DFT results

formula; case; method; remark; reaction energy of the ligand's uptake [eV]
Cl-terminated (-111) surface of monoclinic HfO2 with 9.2 Cl atoms per nm²; reaction Hf(acnac)* + Cl* + Hacnac(g) → Hf(acnac)2* + HCl(g) (acnac = 4-iminopent-2-en-2-olate) at a top Hf atom (originally bonded to 4 O and 3 Cl), 1.31 nm² cell; ωB97M-V//r2SCAN+rVV10; "not checked against measurements; includes the strain of a crowded layer; may include a rearrangement of the surface"; -0.51
α-AlF3(01-12) at its sixfold site; reaction Al(SCH3)* + F* + CH3SH(g) → Al(SCH3)2* + HF(g) at a top Al atom (originally bonded to 6 F), 1.92 nm² cell; RPBE//r2SCAN+rVV10; not checked against measurements; 1.19